DFT results

r2SCAN with spin–orbit coupling predicts that BaKSeBr [#123] has a valence spin splitting of 0.00 meV, a valence spin splitting coefficient α of 0.00 eV Å, a conduction spin splitting of 0.00 meV and a conduction spin splitting coefficient α of 0.00 eV Å. r2SCAN with spin–orbit coupling gives TiAgTlBr6 [#149] a valence spin splitting of 95 meV, a conduction spin splitting of 0.00 meV and a conduction spin splitting coefficient α of 0.08 eV Å. r2SCAN with spin–orbit coupling predicts that ZrHfN2I2 [#25] has a valence spin splitting of 0.00 meV, a valence spin splitting coefficient α of 0.06 eV Å, a conduction spin splitting of 0.00 meV and a conduction spin splitting coefficient α of 0.07 eV Å. r2SCAN with spin–orbit coupling gives C6H5N5 [#9] a valence spin splitting of 0.00 meV and a conduction spin splitting of 0.00 meV. r2SCAN with spin–orbit coupling gives Sn2Se3S [Pmn21] a valence spin splitting of 8 meV, a conduction spin splitting of 0.00 meV and a conduction spin splitting coefficient α of 0.08 eV Å. r2SCAN with spin–orbit coupling predicts that Ta3NpRb2O12 [#166] has a valence spin splitting of 0.00 meV, a valence spin splitting coefficient α of 0.00 eV Å, a conduction spin splitting of 0.00 meV and a conduction spin splitting coefficient α of 0.00 eV Å. r2SCAN with spin–orbit coupling predicts that Cd2HgTe2Se [#36] has a valence spin splitting of 5 meV, a valence spin splitting coefficient α of 0.44 eV Å, a conduction spin splitting of 7 meV and a conduction spin splitting coefficient α of 0.65 eV Å. r2SCAN with spin–orbit coupling predicts that SnSr5Te6 [#12] has a valence spin splitting of 0.00 meV, a valence spin splitting coefficient α of 0.00 eV Å, a conduction spin splitting of 0.00 meV and a conduction spin splitting coefficient α of 0.00 eV Å. r2SCAN with spin–orbit coupling predicts that Ba8PN3Br4 [#166] has a valence spin splitting of 0.00 meV, a valence spin splitting coefficient α of 0.00 eV Å, a conduction spin splitting of 0.00 meV and a conduction spin splitting coefficient α of 0.00 eV Å. r2SCAN with spin–orbit coupling predicts that Sr6TeSe3S2 [#12] has a valence spin splitting of 0.00 meV, a valence spin splitting coefficient α of 0.00 eV Å, a conduction spin splitting of 0.00 meV and a conduction spin splitting coefficient α of 0.00 eV Å. r2SCAN with spin–orbit coupling predicts that PaMgBiO6 [#149] has a valence spin splitting of 33 meV, a conduction spin splitting of 16 meV and a conduction spin splitting coefficient α of 0.25 eV Å. r2SCAN with spin–orbit coupling gives LiGaGeO4 [R-3] a valence spin splitting of 0.00 meV, a valence spin splitting coefficient α of 0.00 eV Å, a conduction spin splitting of 0.00 meV and a conduction spin splitting coefficient α of 0.00 eV Å. r2SCAN with spin–orbit coupling predicts that Zr2ON2 [P1] has a valence spin splitting of 0.00 meV, a valence spin splitting coefficient α of 0.06 eV Å and a conduction spin splitting of 0.00 meV. r2SCAN with spin–orbit coupling predicts that C8H18N4O6 [#14] has a valence spin splitting of 0.00 meV, a valence spin splitting coefficient α of 0.00 eV Å, a conduction spin splitting of 0.00 meV and a conduction spin splitting coefficient α of 0.00 eV Å. r2SCAN with spin–orbit coupling gives K2Cr2O7 [P-1] a valence spin splitting of 0.00 meV, a valence spin splitting coefficient α of 0.00 eV Å, a conduction spin splitting of 0.00 meV and a conduction spin splitting coefficient α of 0.00 eV Å. r2SCAN with spin–orbit coupling gives zirconium diselenide (ZrSe2) [#87] a valence spin splitting of 0.00 meV, a valence spin splitting coefficient α of 0.00 eV Å, a conduction spin splitting of 0.00 meV and a conduction spin splitting coefficient α of 0.00 eV Å.